Simulation summary

Task: estimate the r2SCAN result for Fe3Ir (R-3m, #166).
Answer: Fe 3d partial density of states at the Fermi level per eV per Fe atom 0.31 and Ir 5d partial density of states at the Fermi level per eV per Ir atom 0.37

Task: estimate the r2SCAN+U+rVV10 result for Cs5FeO4 (P21/c, #14).
Answer: energy above the hull (EAH) 0.0 meV/atom and ρ_calc 5.08 g/cc

Task: estimate the r2SCAN result for Y4Pd2Ga5 (P2/m, #10).
Answer: width of the energy range where the principal components of Re ε differ in sign 0.00 eV and interband ε_2 averaged over 800–2500 nm 42

Q: What does r2SCAN give for Mg2Pd8Zn (P4/mmm, #123)?
A: The C_abs/V of a small sphere in water (400–700 nm) is 19 μm²/μm³ and the C_abs/V of a small sphere in water (700–1350 nm) is 4.9 μm²/μm³.